First-principles data

When titanium silver boride (TiAgB) (P-3m1) is calculated with DFT-r2SCAN, the shear modulus is 83 GPa and the Young's modulus is 207 GPa. When the (100) surface of sodium calcium manganese oxide (NaCa3Mn6O16) (Cm) is calculated with DFT-r2SCAN, the surface energy is 1.00 J/m². When potassium technetium oxide (KTcO3) (Pm-3m) is calculated with DFT-r2SCAN, the volume is 11.7 Å³ per atom. When beryllium selenide (BeSe) (C2/m) is calculated with r2SCANh, the formation energy is -0.46 eV per atom. When thallium gallium oxide (TlGaO2) (P-1) is calculated with DFT-r2SCAN, the volume is 15.3 Å³ per atom. We ran DFT-HSE06 on copper aluminum telluride (CuAlTe2) (P-3m1) (remark: without spin-orbit coupling) and found that its computed band gap is 0.09 eV. Experiment gives CuAlTe2 (I-42d) a band gap of 2.06 eV. We ran DFT-r2SCAN on RbScCr2O8 (Pnma) and found that its elongation of the equilibrium shape is 1.19, its flatness of the equilibrium shape is 1.73, its share of the equilibrium shape on its main form of face is 46 %, its mean surface energy of the equilibrium shape is 0.35 J/m², its formation energy of a 5 nm particle is -2.319 eV per atom and its sphericity of the equilibrium shape is 0.82. When copper cadmium indium sulfide (Cu2Cd5InS8) (P-42m) is calculated with DFT-r2SCAN, the volume is 23.2 Å³ per atom. When Sr4YBiSe4 (I4/m) is calculated with DFT-r2SCAN, the bulk modulus is 45 GPa. When β-OsP4 (P-1) is calculated with DFT-r2SCAN, the magnetic moment is 0.00 μB per atom. We ran DFT-r2SCAN on intermetallic Rh2TaIn (I4/mmm) and found that its magnetic moment is 0.00 μB per atom. When Ba2GeSi (Amm2) is calculated with r2SCAN+rVV10, the magnetic moment is 0.00 μB per atom.